Computed values

compound & space group & system & method & remark & result \\
\hline
tetragonal BaCaCuZn4Ge3 & P-4m2 & - & HSE06 & - & volume per atom 20.2 Å³/atom \\
tetragonal HoAs2O4I & P4/mmm & - & PBEsol+SOC & - & near-Fermi-level density of states (DOS, window half-width ≈ 0.2 eV) 0.311 states/eV per atom; maximum local spin moment 3.691 μ_B; maximum magnitude of the site-projected orbital moment 3.169 μ_B \\
monoclinic Pb3Se4 & C2/m & - & PET-OMAD-S (machine-learned potential) & - & lowest q = 0 optical phonon frequency ν_opt (minus sign if imaginary) 39.08 cm-1 \\
trigonal Ba6NiZn & P-31c & - & PBEsol & - & ΔE_f 0.01 eV per atom \\
cubic CrMn2Co & Fm-3m & +0.8% (110) biaxial strain & MEAM (force field) & - & volume per atom 11.9 Å³/atom \\
trigonal AlGeTe3 & P-31m & - & GW (G0W0 from PBEsol) & - & calculated smallest direct gap 1.646 eV \\
monoclinic C7H3F2N & P21/m & - & r2SCAN+D3(BJ) & - & shear modulus (VRH average) 4.72 GPa; Hill-averaged Young's modulus 12.44 GPa; Hill-averaged Poisson ratio 0.319 \\
rhombohedral Cu5Ge & R32 & under uniaxial strain of +1.5% in the [11-20] direction & PBEsol & - & near-Fermi-level density of states (DOS, window half-width ≈ 0.2 eV) 0.282 states/eV per atom; E(ε) − E(0) 1.098 meV/atom; uniaxial stress σ (positive in tension) 1.971 GPa \\
rhombohedral Sc4NiPt2Pd & R-3m & - & mBEEF & - & volume per atom 17.2 Å³/atom \\
trigonal CaScZn2Ge2 & P-3m1 & - & r2SCAN & - & calculated density 5.068 g/cm³; average nearest-neighbor distance ⟨d_NN⟩ 2.627 Å; lattice parameter a 4.178 Å; lattice constant c 7.826 Å; mean distance between the zinc site and the 3 closest atoms 2.428 Å \\
rhombohedral FrCrTe2 & R-3m & - & DD-r2SCANH & - & magnetic moment 0.75 Bohr magnetons per atom \\
monoclinic Ba2SnTe3 & C2/c & +1.5% (001) biaxial strain & HSE06 & - & longest Ba–X distance (X = first-shell neighbor) 3.538 Å; strain along the (001) plane normal -0.923 % \\
FeCoMn & Pnma & +1% uniaxial strain along [010] & HSE06 & - & near-Fermi-level density of states (DOS, window half-width ≈ 0.4 eV) 0.631 states/eV per atom; E(ε) − E(0) 1.527 meV/atom; uniaxial stress σ (positive in tension) 5.111 GPa \\
Ag3BiSe4 & C2/m & - & PBEsol & - & volume per atom 22.2 Å³/atom \\
rhombohedral Pb3Nb2O8 & R-3m & - & MACE-MPA-0 (machine-learned potential) & - & ΔE_f -2.03 eV per atom \\
trigonal Cs2CeI6 & P-3m1 & - & r2SCAN & - & ΔE_f -1.75 eV per atom \\
Ag3TeSe4 & Imma & - & mBEEF & doubtful: it includes the strain energy of another functional's geometry & ΔE_f 0.01 eV per atom \\
tetragonal Cd5OSe4 & I-4m2 & - & PBEsol & doubtful: the gap is so narrow that the bands may be inverted & effective mass of electrons 0.03 m_0 \\
LaTlS2 & R-3m & - & MACE-MPA-0 (machine-learned potential) & - & volume per atom 29.9 Å³/atom \\
tetragonal Co6LiZnGa4 & I4/mmm & - & PBEsol+DMFT & - & maximum dynamically screened moment of a d shell in the paramagnetic state 0.218 μ_B; largest unscreened (instantaneous) d-shell local moment 1.379 μ_B; mass enhancement m*/m 1.542 \\
monoclinic Cd2HgZnTe4 & Cm & - & PET-MAD-S 1.6 (machine-learned potential) & - & ΔE_f -0.48 eV per atom \\
monoclinic C2H2N6O4 & P21/c & P = 4 GPa & r2SCAN+D3(BJ) & - & longest C–X distance (X = first-shell neighbor) 1.431 Å; volume strain ε_V -14.11 % \\
Co2Ni9As & P4/mmm & -0.8% biaxial strain in the (001) plane & PBEsol & - & magnetic moment 0.65 Bohr magnetons per atom \\
CuAgAl2Te4 & P1 & +3% biaxial strain in the (001) plane & SCAN0 & - & calculated smallest direct gap 1.524 eV \\